First-principles data

1. orthorhombic Sr₂RhO₅ (Pna2₁, no. 33): r2SCAN magnetic moment per atom 0.00 μ_B/atom
2. orthorhombic Rb₃AsTeSeS₂ (Pnma, no. 62): HSE06 magnetic moment per atom 0.00 μ_B/atom
3. monoclinic SnIr₂O₇ (P2₁/c, no. 14): r2SCAN+rVV10 magnetic moment per atom 0.00 μ_B/atom
4. tetragonal Mo₉Si (P4̄m2, no. 115): r2SCAN magnetic moment per atom 0.00 μ_B/atom
5. rhombohedral Ca₂Mg₃CdNiS₇ (R3m, no. 160): HSE06 (remark: the magnetic order is undecided) magnetic moment per atom 0.14 μ_B/atom
6. trigonal ZrAu₂Al₂ (P3̄m1, no. 164): r2SCAN magnetic moment per atom 0.00 μ_B/atom
7. Mn6CrO7 (P-4m2): r2SCAN+U magnetic moment per atom 0.00 μ_B/atom
8. GdTe2 (P4/nmm): r2SCAN (remark: the magnetic order is undecided) magnetic moment per atom 0.00 μ_B/atom
9. tetragonal La₂AlTaO₄N₂ (I4/mmm, no. 139): HSE06 magnetic moment per atom 0.00 μ_B/atom
10. trigonal MoMnSb₂ (P3m1, no. 156): r2SCAN+rVV10 (remark: the magnetic order is undecided) magnetic moment per atom 0.93 μ_B/atom
11. Ba2OSe (P4/nmm): r2SCAN+rVV10 magnetic moment per atom 0.00 μ_B/atom
12. monoclinic In₂VAsSe₆ (P2₁/m, no. 11): r2SCAN+rVV10 (remark: the magnetic order is undecided) magnetic moment per atom 0.19 μ_B/atom
13. tetragonal aluminium antimonate (P4̄2₁m, no. 113): r2SCAN magnetic moment per atom 0.00 μ_B/atom
14. monoclinic Zr₃PtB₃ (C2/m, no. 12): r2SCAN magnetic moment per atom 0.00 μ_B/atom
15. Ag2Ir2O5 (Pmm2): r2SCAN magnetic moment per atom 0.00 μ_B/atom
16. CaCl2 (Fm-3m): r2SCANh magnetic moment per atom 0.00 μ_B/atom
17. tetragonal indium(II) selenide (I4/mmm, no. 139): r2SCAN magnetic moment per atom 0.00 μ_B/atom
18. monoclinic Na₂NiCoO₄ (P2/c, no. 13): r2SCAN magnetic moment per atom 0.00 μ_B/atom
19. hexagonal Sc₃BSe₆ (P6₃/m, no. 176): r2SCAN+rVV10 magnetic moment per atom 0.00 μ_B/atom
20. hexagonal Cu₂Se₃ (P6₃/mmc, no. 194): r2SCAN+rVV10 magnetic moment per atom 0.00 μ_B/atom
21. rhombohedral CuZrSbO₅ (R3m, no. 160): r2SCAN+rVV10 (remark: the magnetic order is undecided) magnetic moment per atom 0.04 μ_B/atom
22. orthorhombic CdInBiTe (Cmmm, no. 65): r2SCAN+rVV10 magnetic moment per atom 0.00 μ_B/atom
23. monoclinic LuFeBC (Pm, no. 6): r2SCAN magnetic moment per atom 0.50 μ_B/atom
24. orthorhombic Y₃MgSn₂ (Pmmn, no. 59): r2SCAN (remark: the magnetic order is undecided) magnetic moment per atom 0.11 μ_B/atom
25. orthorhombic CoRhAs (Pnma, no. 62): PBEsol magnetic moment per atom 0.00 μ_B/atom
26. monoclinic NiCoMoS₄ (C2, no. 5): r2SCAN+rVV10 magnetic moment per atom 0.09 μ_B/atom
27. Zn2GeS4 (I-4): r2SCAN magnetic moment per atom 0.00 μ_B/atom
28. triclinic Mg₃Mn₂N₄ (P1, no. 1): r2SCAN magnetic moment per atom 0.00 μ_B/atom
29. monoclinic NiMo₂O₇ (C2/c, no. 15): r2SCAN+U+rVV10 (remark: the magnetic order is undecided) magnetic moment per atom 0.20 μ_B/atom
30. tetragonal VO(NO₃)₂ (I4/mcm, no. 140): r2SCAN+U+rVV10 magnetic moment per atom 0.00 μ_B/atom
31. trigonal ordered Mg₀.₅Zn₀.₅Mn (P3m1, no. 156): r2SCAN magnetic moment per atom 0.00 μ_B/atom
32. tetragonal ScPd₂Bi (I4/mmm, no. 139): r2SCAN+rVV10 magnetic moment per atom 0.00 μ_B/atom